First-principles data

| crystal | symmetry | case | theory | volume [A^3/atom] |
|---|---|---|---|---|
| C8H18As2O4 | C2/m | at 1 GPa | r²SCAN+D4 | 9.7 |
| Mg2SrTe3 | P-3m1 | - | PET-OMat-S (machine-learned potential) | 30.2 |